Calculated properties

Crystal	Space group	Theory	Result
GaGeO3	P-31m	DFT (r2SCAN)	hydrogenic acceptor binding energy 259.3 meV; aB* of a hydrogen-like acceptor 3.2 Å; hydrogenic donor binding energy 61.6 meV; donor Bohr radius 12.9 Å; static dielectric constant for point-charge screening 9.0
antifluorite Mg2Si	-	DFT (r2SCAN)	hydrogenic acceptor binding energy 15.5 meV; aB* of a hydrogen-like acceptor 23.7 Å; hydrogenic donor binding energy 10.2 meV; donor Bohr radius 35.7 Å; static dielectric constant for point-charge screening 19.5
DyBiSe3	Pnma	r2SCAN+rVV10	hydrogenic acceptor binding energy 17.4 meV; aB* of a hydrogen-like acceptor 13.9 Å; static dielectric constant for point-charge screening 29.9
orthorhombic Sr2Si	-	DFT (r2SCAN)	hydrogenic acceptor binding energy 13.1 meV; aB* of a hydrogen-like acceptor 21.0 Å; hydrogenic donor binding energy 7.4 meV; donor Bohr radius 38.1 Å; static dielectric constant for point-charge screening 24.9
BaCuScSe3	Cmcm	r2SCAN+rVV10	hydrogenic acceptor binding energy 33.4 meV; aB* of a hydrogen-like acceptor 12.0 Å; hydrogenic donor binding energy 41.2 meV; donor Bohr radius 9.9 Å; static dielectric constant for point-charge screening 17.7
orthorhombic BaSi2	-	DFT (r2SCAN)	hydrogenic acceptor binding energy 29.2 meV; aB* of a hydrogen-like acceptor 14.2 Å; hydrogenic donor binding energy 27.6 meV; donor Bohr radius 14.7 Å; static dielectric constant for point-charge screening 17.3
Ba2Cu2S3	C2/m	r2SCAN+rVV10	hydrogenic acceptor binding energy 216.2 meV; aB* of a hydrogen-like acceptor 3.2 Å; hydrogenic donor binding energy 58.4 meV; donor Bohr radius 11.4 Å; static dielectric constant for point-charge screening 10.9
Bi3AlS6	P21/m	r2SCAN+rVV10	hydrogenic acceptor binding energy 32.7 meV; aB* of a hydrogen-like acceptor 8.3 Å; hydrogenic donor binding energy 9.2 meV; donor Bohr radius 28.5 Å; static dielectric constant for point-charge screening 28.2